clean Ir(111), band of the umbrella of CH3 bonded to Si (3 modes per cell) at the reacting site after the step SiHMe3 → SiMe3* + H*, 1.0 nm² cell
functional: r2SCAN+rVV10
remark: such values missed their lab check in r2SCAN+rVV10; the product may have lower forms
intensity-weighted mean harmonic frequency: 1256 cm⁻¹
harmonic frequency ω of the deuterated analog (D for H): 982 cm⁻¹

zinc-blende SiGe, vanadium at the Si position, an ordered alloy, charge -1, spin 1, about Td symmetry, nucleus: V with 4 Ge at 2.47 Å, part of the defect and with the most spin
functional: HSE06 hybrid DFT
remark: not checked against measurements
eQV_zz/h (⁵¹V): 0.00 MHz